Computed values

Within HISS, interstitial H at the interfaces of Si<sub>3</sub>N<sub>4</sub> on both polar surfaces of GaN (inside the a-Si<sub>3</sub>N<sub>4</sub> film, 0.9 Å from its boundary with nitrogen-face GaN(000-1) (interface no. 2), bonding partners 1 N at net charge +1, 1 Si at net charge -1) (remark: one site in one model; shallow levels aren't counted) is found to have a stable charge with the Fermi level at the VBM of GaN of 1 e and a stable charge with the Fermi level at the CBM of GaN of -1 e. Within HISS, an O vacancy near the interface of SiO2 on the polar faces of GaN (2.5 Å into the amorphous SiO2 from interface 1, the Ga face, (0001), of GaN against SiO2, at a site bonded to 2 Si) (remark: one site in one model; shallow levels aren't counted; a lower state of another sort isn't counted; the defect moves or rebonds away from this site; a charge may be bound only by the small cell) is found to have a stable charge with the Fermi level at the VBM of GaN of 2 e and a stable charge with the Fermi level at the CBM of GaN of 0.00 e.